crystal & symmetry & system & theory & calculated band gap [eV] \\
\hline
Na2IrF6 & P-31m & at 5 GPa & PBEsol+SOC & 0.4 \\